First-principles data

With PBEsol, we obtain for the Mn atom at the [1-100]-axis symmetric tilt grain boundary on the (11-23) plane of hcp Ru (Γ = 1/0.83 atoms/nm²) (remark: the same calculation in r2SCAN missed its lab check) a segregation energy from a substitutional site in bulk Ru (negative if bound) (most stable site) of -0.20 eV.